Compound & System & Theory & Remark & Change from the bulk in the spacing between cation layers 1 and 2 (counted from the surface, mean of both faces) [%] & Change from the bulk in the spacing between cation layers 2 and 3 (counted from the surface, mean of both faces) [%] & Change from the bulk in the spacing between cation layers 3 and 4 (counted from the surface, mean of both faces) [%] & Change from the bulk in the spacing between cation layers 4 and 5 (counted from the surface, mean of both faces) [%] \\
\hline
m-ZrO$_{2}$ (110) slab in vacuum (P21/c, 8 cation layers) & adsorbate density 2 H$_{2}$O/39 Å² on each face & r²SCAN+rVV10 & not checked against measurements & -6.3 & 2.5 & -1.9 & 1.1 \\
t-HfO$_{2}$ (001) slab in vacuum (P42/nmc, 8 cation layers) & 3.6 × 3.6 × 5.2 Å cell setting, bare surfaces, lateral lattice parameters relaxed, areas from the unrelaxed slab & r²SCAN+rVV10 & this method missed its lab check; the film left that phase as it relaxed, and what it became depends on the search & -5.4 & 5.5 & -6.0 & 5.3 \\
m-Hf$_{0.5}$Zr$_{0.5}$O$_{2}$ ($\bar{1}$01) slab in vacuum (P21/c, 8 cation layers) & Hf and Zr on alternating planes, each surface covered with 5 H$_{2}$O per 35 Å² cell & r²SCAN+rVV10 & not checked against measurements & -3.0 & 2.3 & 0.0 & -0.1 \\